ZnPb3STe3 (R3m) by mTASK => orientationally averaged effective hole mass (harmonic average) 0.195 m₀
Ga4SiGeS2 (I-4) by mBJ (remark: doubtful) => orientationally averaged effective hole mass (harmonic average) 0.502 m₀
Mg3STe2 (Imm2) by PBEsol => orientationally averaged effective hole mass (harmonic average) 0.687 m₀, G_H 13.42 GPa, VRH Young's modulus 36.37 GPa, isotropic Poisson ratio (VRH) 0.355, longitudinal sound velocity v_l (polycrystalline) 4.188 km/s
ordered CdS0.4Te0.6 (I-4m2) by SCAN+rVV10 => orientationally averaged effective hole mass (harmonic average) 0.223 m₀
Be4HgSSe4 (R3m) by r2SCAN => orientationally averaged effective hole mass (harmonic average) 0.505 m₀
NaCu2PSe2S2 (Fmm2) by r2SCAN (remark: doubtful) => orientationally averaged effective hole mass (harmonic average) 0.691 m₀
AlGa2B2P5 (R3m) by PBEsol => orientationally averaged effective hole mass (harmonic average) 0.309 m₀, G_H 65.72 GPa, VRH Young's modulus 162.9 GPa, elastic stiffness constant C11 189.2 GPa, elastic stiffness constant C12 53.66 GPa
Cs2O8IBr (I-4m2) by SG4 (remark: doubtful) => orientationally averaged effective hole mass (harmonic average) 5.732 m₀